At the DFT (r2SCAN) level, ZnMnO3 (space group R-3) shows a calculated Kane energy at the minimum direct band gap of 0.18 eV.
According to derived from HSE06, and from the Bethe-Salpeter equation (on r2SCAN's bands, from G0W0's gap), with any spin-orbit correction, K3BiO3 (space group P213) (gap: G0W0) has a spin-orbit-corrected transition energy of the lowest dipole-allowed exciton of 4.12 eV.
According to r2SCAN+rVV10, TmAsSe (space group P4/nmm) has a volumetric mass density of 8.49 g/cc, a signed distance to the hull of all other phases (positive above) of 12 meV atom⁻¹ and a density of states at the Fermi level of 0.12 per eV per atom.
According to r2SCAN+rVV10, Ce3SbTe2 (space group P-3m1) (remark: the magnetic order is undecided) has a site magnetic moment (max.) of 1.15 Bohr magnetons, a magnetic polarization J of 0.06 T, an absolute spin polarisation at the Fermi level of 7 % and an energy gain of the FM state over the most stable alternative spin configuration of -2 meV per magnetic atom.
At the DFT (r2SCAN) level, Ca3Al2Si2 (space group Immm) shows a λ⟨ω²⟩ (r2SCAN) of 140 meV² and an electron-phonon-coupling-weighted log-average phonon energy of 20.0 meV.
According to r2SCAN+rVV10, Ga1 Pt1 Sc1 (space group Pnma, #62) has an enthalpy of formation of -1.15 eV per atom.
According to r2SCAN+rVV10, Cu2 Ge1 S4 Sr1 (space group P3_221, #154) has an enthalpy of formation of -0.95 eV per atom.
According to r2SCAN, with independent particles, Fe2Co3 (space group I4/mmm) has an optical constant k of the film at 193 nm of 1.46, a film n at 193 nm of 1.07 and a thickness needed to block 193 nm light to OD 3 of 77 nm.
According to r2SCAN+rVV10, the (211) Mg6 O8 Ti1 surface (space group Fm-3m, #225) has a specific surface energy of 2.24 J m⁻².
According to G₀W₀@r2SCAN, Ba2 Nb4 O9 Ta1 (space group P4/mmm, #123) has a quasiparticle band narrowing at the Fermi energy (G₀W₀ on top of r²SCAN) of -2 %, a r2SCAN+G0W0 occupied QP bandwidth of 9.13 eV and a Z(EF) from r2SCAN-based G0W0 of 0.655.
According to r2SCAN+rVV10, Hg1 Pb2 Sb2 (space group I4/mmm, #139) has a net magnetization of 0.00 μB per atom.
At the DFT (r2SCAN) level, Al1 Li1 O1 Y2 (space group P4/mmm, #123) shows a volumetric mass density of 4.07 g/cc, a signed distance to the hull of all other phases (positive above) of -8 meV atom⁻¹, an E_coh of 4.75 eV per atom and a density of states at the Fermi level of 0.16 per eV per atom.
At the r2SCANh level, Ba4 O9 Ta2 (space group P-6, #174) shows a calculated smallest direct gap of 4.91 eV, a calculated Eg^SOC of 4.86 eV, a volumetric mass density of 6.75 g/cc and a signed distance to the hull of all other phases (positive above) of 15 meV atom⁻¹.
At the DFT (PBEsol) level, the (21-30) surface of HfTiAl (space group P63/mmc) shows an E_vac − EF of 4.15 eV.
At the Boltzmann equation in r2SCAN+U+rVV10 level, Cl1 S1 V1 (space group C2/m, #12) (temperature: 300) shows a r2SCAN+U BTE mode-averaged phonon linewidth normalized by frequency at 300 K of 1.03 % and a relative contribution of phonon coherences to the lattice thermal conductivity at 300 K (BTE, r2SCAN+U) of 0.78 %.
At the r2SCAN+rVV10, from the Fermi surface level, Ac4 P3 S1 (space group Cmmm, #65) shows an average plasma frequency ωp of 3.36 eV.